crystal; system; method; remark; result
gaseous WOF4; name: tetrafluorooxotungsten; ωB97M-V//ωB97X-D3(BJ); not checked against measurements; "vertical ionization energy 14.09 eV; adiabatic ionization energy 12.84 eV; vertical electron affinity 1.99 eV; adiabatic electron affinity 2.49 eV; anion vertical detachment energy 3.14 eV"
gas-phase dissociative ionization e⁻ + GeF4(NCMe) → GeF3(NCMe) + F⁺ + 2 e⁻; NCMe: acetonitrile; ωB97M-V//ωB97X-D3(BJ); not checked against measurements; thermochemical threshold energy at 0 K 22.60 eV
rocksalt-structured SrO/BaO superlattice with (111) interfaces; 2 and 1 cation planes in turn, stress-free, space group P-3m1, pseudocubic axes a ≤ b ≤ c, single domain at 0 K and fixed strain; r2SCAN+rVV10 with PBEsol's Born charges and ε∞; not checked against measurements; "lowest principal static permittivity 23.0; middle principal static permittivity 24.5; highest principal static permittivity 24.5"
a free-standing (210) film of 9 cation layers cut from rock salt (Fm-3m) MgO; bare; LDA on r2SCAN+rVV10 geometries; not checked against measurements; "surface energy (mean of both faces) 1.94 J/m²; energy relative to the bulk rock salt (Fm-3m) phase 526.5 meV per cation; magnitude of the difference between its faces' vacuum levels 0.00 eV"
aqueous [Pb(NH3)2(OH)(H2O)]⁺; distorted seesaw, singlet; ωB97M-V/SMD//B3LYP-D4 with no outer waters; -; "intrinsic atomic orbital charge on Pb 1.19 e; mean intrinsic atomic orbital charge per ammonia ligand 0.20 e; intrinsic atomic orbital charge on the water ligand 0.07 e; intrinsic atomic orbital charge on the hydroxide ligand -0.67 e; intrinsic atomic orbital charge on the most positive H 0.418 e"
aqueous conversion of [Ba(C2H6O7P2)(H2O)6] (distorted capped square antiprismatic, singlet, ligand bound by 1 alcohol OH and 2 phosphoryl O, protonated at coordinated alcohol O and phosphoryl O ×2) to [Ba(C2H6O7P2)(H2O)7] (capped square antiprismatic, singlet, ligand bound by 2 phosphoryl O, protonated at alcohol O and phosphoryl O ×2); "balanced by liquid water; ligand, in any protonation state: 1-hydroxyethane-1,1-diphosphonate"; LC-ωPBE-D3(BJ)/SMD//B3LYP-D4 with no outer waters; not checked against measurements; standard Gibbs energy change at 25 °C 20.8 kJ/mol
CH3CHNCH3 adsorbed on the Al/Sc-terminated Al3Sc(111) surface; -; detailed balance with unit sticking on optB88-vdW//rev-vdW-DF2; the same calculation in rev-vdW-DF2 missed its lab check on binding energies; "log10 of the desorption rate constant in s⁻¹ (200 °C) -0.6; log10 of the desorption rate constant in s⁻¹ (300 °C) 2.6; log10 of the desorption rate constant in s⁻¹ (400 °C) 4.9"
dissociative attachment process e + NiOBr → Br + NiO⁻ in the gas phase; -; B2GP-PLYP-D3(BJ)//ωB97X-D3(BJ); "not checked against measurements; a ground state's spin is unsure"; thermochemical threshold energy at 0 K 1.24 eV
CH2CHOH adsorbed on the Ir(111) surface; -; rev-vdW-DF2; -; "zero-point energy change on adsorption 0.05 eV; net Bader charge on the adsorbate -0.12 e; work function change on adsorption (one adsorbate per 1.03 nm²) -0.67 eV; highest harmonic wavenumber of the adsorbate 3437 cm-1"
bare W(110); methoxytrimethylsilane adsorbed, 1.13 nm² cell, gas at 10 Pa; transition-state theory on r2SCAN+rVV10; -; log10 of the equilibrium fractional coverage by the intact molecule, ignoring reactions (250 °C) -4.3
silanol-terminated SiO2 (α-cristobalite, (101) face) with 4.9 single ≡Si–OH sites per nm²; "Mo atom (in C8H19MoN2; bonded to H and 2 N, and to O of the surface) of the adsorbed product of the step O-Mo(NtBu)2(NMe2)* → O-MoH(NtBu)2* + MeN=CH2 (earlier: Mo(NtBu)2(NMe2)2 binds at O-H and loses NMe2 as HNMe2), coverage 0.61 per nm²"; r2SCAN ΔSCF on r2SCAN+rVV10 geometries; "not checked against measurements; the product may have lower forms; less sure for a transition metal in a compound"; "core-level Mo 3d5/2 binding-energy shift (relative to Mo bonded to 4 N in gaseous Mo(NtBu)2(NMe2)2) 0.77 eV; initial-state part of the Mo 3d5/2 shift (relative to Mo bonded to 4 N in gaseous Mo(NtBu)2(NMe2)2) 1.13 eV; final-state (screening) part of the Mo 3d5/2 shift (relative to Mo bonded to 4 N in gaseous Mo(NtBu)2(NMe2)2) -0.36 eV"
free pair of neutral krypton and gold atoms; lowest electronic state found, spin-unrestricted; scalar-relativistic r2SCAN; -; "expectation value of S² (0.35 Å apart) 8.77; expectation value of S² (0.4 Å apart) 3.76; expectation value of S² (0.45 Å apart) 0.76; expectation value of S² (0.5 Å apart) 0.77; expectation value of S² (0.6 Å apart) 0.76; expectation value of S² (0.7 Å apart) 0.75"
uncovered (110) face of molybdenum; "C atom (in CH3Al; bonded to 3 H and Al) of reacted AlHMe2 (split into CH3Al (on Mo), H (on Mo) and CH3 (on Mo)), coverage 0.89 per nm²"; PBEsol ΔSCF on r2SCAN+rVV10 geometries; "its lab check passed, but had no case like this; other products may be lower; a charge-transfer final state, so the main line may lie higher"; core-level C 1s binding energy (from the Fermi level, calibrated to one measured line) 283.41 eV
antipolar Pbca phase of Hf0.5Zr0.5O2 with 6.25% of the cations replaced by Gd, another 3.12% by Ce and 1.56% of the O atoms removed for charge compensation; stress-free, one quasi-random Zr15Hf14Gd2CeO63 cell; DFT-r2SCAN; not checked against measurements; "shortest edge of the pseudocubic cell 5.066 Å; middle edge of the pseudocubic cell 5.127 Å; longest edge of the pseudocubic cell 5.270 Å"
CH2NH adsorbed on Ru(0001); -; detailed balance with unit sticking on optB88-vdW//rev-vdW-DF2; the same calculation in rev-vdW-DF2 missed its lab check on binding energies; "log10 of the desorption rate constant in s⁻¹ (200 °C) -1.6; log10 of the desorption rate constant in s⁻¹ (300 °C) 1.7; log10 of the desorption rate constant in s⁻¹ (400 °C) 4.1"
gas-phase unimolecular decomposition of the CFClBrI cation to CClBrI + F⁺; -; ωB97M-V//ωB97X-D3(BJ); not checked against measurements; dissociation energy at 0 K 12.14 eV
gaseous HfI⁺; singlet, cation of: hafnium monoiodide; B2GP-PLYP-D3(BJ)//ωB97X-D3(BJ); -; electronic energy of the triplet relative to the singlet 0.18 eV
H interstitial defect near the Al2O3–GaN(0001) interface; 3.7 Å into the amorphous Al2O3 from interface 1, the Ga face, (0001), of GaN against Al2O3, bonded to 1 O at charge +1, bonded to 2 Al at charge -1; DFT-HSE06; "one site in one model; shallow levels aren't counted; its depth differs with its charge"; "stable charge with the Fermi level at the VBM of GaN 1 e; stable charge with the Fermi level at the CBM of GaN -1 e"
tetragonal (P42/nmc) Hf0.5Zr0.5O2:Zn with Zn at a cation-site fraction of 9.38% and compensating V_O at an O-site fraction of 4.69%; stress-free, one quasi-random Zr15Hf14Zn3O61 cell; DFT-r2SCAN; "not checked against measurements; the tetragonal cell is distorted, and is tetragonal only on average"; mean optical permittivity 4.77
interstitial H in amorphous In-Ga-Zn oxide (In:Ga:Zn = 1:2:1); mean over O sites bonded to 2 Ga + 2 Zn; DFT-r2SCAN; "a learned potential made the glass; not checked against measurements"; energy relative to the average O site (charge +1) 0.18 eV
a-In–Ga–Zn–O with cation ratio In:Ga:Zn = 4:2:3; "O atom (bonded to 3 In and 1 Ga; to 2 In and 1 Ga without the defect; 2.86 Å from the defect) at interstitial H (charge -1; as H on metal; nearest metals In at 1.8 Å, In at 2.0 Å, Ga at 2.8 Å, Zn at 3.3 Å and Zn at 3.4 Å)"; DFT-r2SCAN; "not checked against measurements; a learned potential made the glass; usually not the lowest form at this charge; includes a lasting rearrangement of the glass; without the cell's charged background, about 0.2 eV higher per unit of positive charge; with the core hole its sign may differ"; "initial-state O 1s binding-energy shift (relative to its element's mean in the defect-free film) 0.24 eV; initial-state O 1s binding-energy shift (relative to the same atom without the defect) 0.25 eV"
gas-phase dissociative ionization e⁻ + RuMe(CO)2 → RuMe(CO)⁺ + CO + 2 e⁻; -; PBE0-D3(BJ)//ωB97X-D3(BJ); not checked against measurements; thermochemical threshold energy at 0 K 9.28 eV
gas-phase ligand exchange AlH(CH3)2 + AlH3 → AlH2(CH3) + AlH2(CH3); -; PW6B95-D3(BJ)//ωB97X-D3(BJ); not checked against measurements; reaction enthalpy at 298 K -0.4 kJ/mol
polar orthorhombic (Pca21) ZrO2 with Sn on 18.8% of the cation sites; stress-free, one quasi-random Zr26Sn6O64 cell, uniform polarization reversal through the tetragonal structure; DFT-PBEsol; not checked against measurements; "switching barrier 32.4 meV per formula unit; energy of the reversed state relative to the start, with the dopants left in place 1.6 meV per formula unit; spontaneous polarization (half the charge switched along c) 46.2 μC/cm²"